Computed values

AuBiTe(001) surface (No. 198), 6.9 Å slab | DFT (r2SCAN) | ionisation energy: 4.77 eV
NbWRuCo₅ (No. 25), neutral vacant cobalt site (site 2 of 5), pure-element reservoirs, 32-atom supercell | DFT (r2SCAN) | defect formation energy: 2.04 eV
Sr₂ScGaO₅ (No. 8), zinc-for-gallium substitution, 1/4 substitution | DFT (r2SCAN) | cell parameter a: 8.237 Å | length of lattice vector b: 15.21 Å | cell length c: 5.704 Å | avg. dopant–NN distance (4 neighbors): 1.953 Å | lattice volume change on a per-atom basis: 0.319 %
Pt₂Ag, (112̄0) slab, slab thickness ca. 12 Å, Miller indices {110} in the underlying cubic lattice, Li substitution at the outermost Ag positions | optPBE-vdW | work function φ: 4.65 eV
Ba₈IrO₂ (No. 2) | DFT (r2SCAN) | cell parameter a: 7.316 Å | length of lattice vector b: 8.905 Å | cell length c: 8.906 Å
ferroelectric RbH₂PO₄, nitrogen-for-oxygen substitution (next to 1 H and 1 P), 1/16 substitution | hybrid DFT (HSE06) (remark: doubtful: the cell isn't fully relaxed) | computed max. energy gap near E_F: 3.467 eV | computed energy separation between the highest filled and lowest empty states: 3.467 eV | total magnetic moment per cell: 1 μB | maximum atom-resolved spin moment: 0.297 μB
CaGe₂As₂ (No. 166), ultrathin sheet, 3-layer-thick film | rVV10 | CBM depth below vacuum: 3.97 eV
Ru₃Pt₅Al₈ (No. 221) | PBEsol+DMFT | highest long-lived on-site d-electron moment in the paramagnetic (PM) phase: 0.151 μB | largest unscreened (instantaneous) d-shell local moment: 1.368 μB | quasiparticle mass enhancement: 1.094
cation-ordered rocksalt Li₃NbO₄, nickel-for-lithium substitution, 1/12 substitution | hybrid DFT (HSE06) (remark: doubtful: it includes the strain energy of another functional's geometry) | substitutional energy: 3.05 eV
TiMo2Se6 (P3m1), neutral Mo vacancy (site 1 of 2), 36-atom cell, from the pure elements | MS1 (remark: doubtful: it includes the strain energy of another functional's geometry) | defect formation energy: 5.38 eV
SrZn (No. 62), neutral interstitial carbon, Sr-rich case, periodic cell with 32 atoms | DFT (PBEsol) | defect formation energy: 1.58 eV
PdIn (Pm-3m), Fe substituting for Pd, 12.5% Fe | DFT (PBEsol) | DOS near E_F (about ±0.4 eV): 0.355 states/eV per atom | spin polarisation of the electronic states near the Fermi level: -5.57 % | maximum atom-resolved spin moment: 2.096 μB
PtIn2 (Fm-3m), Ta substituting for In, 1 in 16 | hybrid DFT (HSE06) | substitutional energy: 1.02 eV
Ba₃Pd₄Au₄ (No. 121), neutral interstitial nitrogen, supercell of 33 atoms | v2-sregTM (remark: doubtful: the average over energy may be far from the value at the Fermi level itself, and can even change the other way) | DOS near E_F (about ±0.4 eV): 0.259 states/eV per atom
Pt2Ag3 (P42/m) | EAM (force field) | lowest ω_opt(Γ) (< 0 if imaginary): 73.22 cm^-1
NbPd(110) surface (No. 123), 11.8 Å slab | TASK | work function φ: 3.76 eV